DFT results

Al2S2Te in I41md
functional: RS-DDH+SOC
theoretical band gap: 3.86 eV

Ga2LiRbS4 in I-4, (100) in-plane biaxial strain of +2%
functional: TASK
theoretical band gap: 3.84 eV

In2Sc3Y2N7 in R3m
functional: HSE06
theoretical band gap: 1.66 eV

ZnBe3Te4 in P-43m
functional: HSE06
theoretical band gap: 2.64 eV

NiW2Si in P4/mmm
functional: PBEsol
theoretical band gap: 0.00 eV

Mo3CrZrHf in R3m
functional: HISS
theoretical band gap: 0.00 eV

Cd2Ge2AsP3 in C2
functional: r²SCAN+rVV10
theoretical band gap: 1.00 eV

B3NP2 in Imm2, uniaxially strained by +2.4% along [001]
functional: GW (G₀W₀@HSE06)
theoretical band gap: 1.92 eV

Cd2Si2PSb2As in C2
functional: r2SCAN
theoretical band gap: 0.64 eV

AcMgSiBr in R-3m, in the MgAcGeBr lattice
functional: RS-DDH
theoretical band gap: 1.60 eV

Zn4Si3GeN8 in P1, external pressure of 1.5 GPa
functional: LDA
theoretical band gap: 3.46 eV

HfZnSiO5 in C2/c
functional: DD-RSH-CAM
theoretical band gap: 7.52 eV